r²SCAN+rVV10 with HSE06 band edges gives a germanium-on-arsenic substitution in Sr3Si2As4 in #15 (Wyck. 8f, x/a = 0.25, y/b = 0.2, z/c = 0.28) (remark: further charges may be stable) a no. of unpaired e⁻ (charge 0) of 1 and a no. of unpaired e⁻ (charge -1) of 0.00.
r²SCAN+rVV10 predicts that C7H3CdNO4 in #14 has an overall nucleus-to-nucleus thickness of the 2D sheet of 10.53 Å, a bulk layer spacing d of 9.87 Å and a shortest interlayer contact of 2.00 Å.
r²SCAN predicts that Ta6S(010) in #2 (terminated by Ta over Ta and S) has a γ_surf of 2.23 J/m².
HSE predicts that Cs3AsSe4(010) in #62 (terminated by Cs over Se, from the bulk band edges) has an E_vac − E_VBM of 4.24 eV.